Calculations on B on Mg's site next to Na on Mg's site in MgO (space group Fm-3m) (charge 0, Cs symmetry) with HSE06 at r²SCAN's lattice yield a mean separation of the defect's boron atom from 3 neighbouring oxygen atoms of 1.402 Å and a mean separation of the defect's sodium atom from 3 neighbouring oxygen atoms of 2.165 Å.
With RPBE at r²SCAN's lattice, we obtain for a defect pair of a magnesium substitutional on silicon and a boron substitutional on silicon in α-quartz silica (space group No. 154) (C1 geometry, q = 0) a mean separation of the defect's boron atom from 3 neighbouring oxygen atoms of 1.378 Å and an O–O bond length at the defect of 1.360 Å.